an isolated neutral Ge–Ba atom pair (lowest-energy electronic solution found, vs. two non-interacting atoms) was studied in scalar-relativistic Hartree-Fock (remark: not checked against measurements), where its pair interaction energy at an interatomic distance of 0.7 Å equals 857.1 eV, its pair interaction energy at an interatomic distance of 0.8 Å equals 520.9 eV, its pair interaction energy at an interatomic distance of 0.9 Å equals 323.5 eV, its pair interaction energy at an interatomic distance of 1 Å equals 209.6 eV, its pair interaction energy at an interatomic distance of 1.1 Å equals 141.0 eV and its pair interaction energy at an interatomic distance of 1.2 Å equals 96.87 eV.

Interstitial Ag in β-Si3N4 in P63/m (net spin 1 μB at charge 0 and 0 μB at charge -1) was studied in DD-r2SCAN (remark: such values missed their lab check), where its E(q = 0, Req of q = -1) − E(q = 0, Req of q = 0) equals 1.10 eV, its Huang-Rhys parameter for charge state 0, from the relaxed geometry of charge state -1 equals 22, its effective vibrational quantum ħΩ at charge 0 along the generalized coordinate Q between charge states 0 and -1 equals 44 meV, its E(q = -1, Req of q = 0) − E(q = -1, Req of q = -1) equals 0.87 eV, its Huang-Rhys parameter for charge state -1, from the relaxed geometry of charge state 0 equals 17 and its effective vibrational quantum ħΩ at charge -1 along the generalized coordinate Q between charge states 0 and -1 equals 43 meV.

Within r2SCAN, N_Ge in diamond-cubic germanium in Fd-3m (total spin moment of 1 μB in the 0 charge state and 0 μB in the -1 charge state, with a metastable structure in the 0 charge state) (remark: such values missed their lab check) is found to have an effective vibrational quantum ħΩ at charge 0 along the generalized coordinate Q between charge states 0 and -1 of 15 meV, an E(q = -1, Req of q = 0) − E(q = -1, Req of q = -1) of 0.18 eV, a Huang-Rhys parameter for charge state -1, from the relaxed geometry of charge state 0 of 11 and an effective vibrational quantum ħΩ at charge -1 along the generalized coordinate Q between charge states 0 and -1 of 16 meV.

Within r2SCAN, niobium nitride in Fm-3m (fully relaxed (111)[11-2] shear deformation) (remark: in r2SCAN the structure is unstable, or nearly so, even before it's strained) is found to have a strain energy at 1.4% shear strain of 0.9 meV/atom, a strain energy at 3.5% shear strain of 5.5 meV/atom, a strain energy at 7% shear strain of 22.0 meV/atom, a strain energy at 8.8% shear strain of 33.3 meV/atom, a strain energy at 9.4% shear strain of 37.7 meV/atom and a strain energy at 10.5% shear strain of 45.3 meV/atom.